At the HSE06 level, the selenium–vacancy pair (VSi–SeSi) in diamond cubic Si (charge +1, spin 1/2, about Cs symmetry, nucleus: Si with 4 Si at 2.35 to 2.36 Å, 3.83 Å from the atom with the most spin, mean of 2 alike) (remark: the isotropic part lacks core polarization) shows an isotropic ²⁹Si hyperfine coupling a of -27.5 MHz and an axial ²⁹Si hyperfine coupling b (A∥ = a + 2b) of -4.91 MHz. At the DD-PBE0 on HSE06 geometries level, a fluorine interstitial defect complexed with a fluorine atom occupying a carbon lattice site (F(i)–F(C)) in 4H-SiC (4H polytype, charge +1, spin 1/2, on the quasi-cubic site of C, about C1 symmetry, nucleus: Si with 1 F at 1.76 Å and 3 C at 1.83 to 1.85 Å, 3.51 Å from the atom with the most spin) (remark: probably depends on the cell's size; the isotropic part lacks core polarization) shows an isotropic ²⁹Si hyperfine coupling a of -12.5 MHz and an axial ²⁹Si hyperfine coupling b (A∥ = a + 2b) of -7.87 MHz.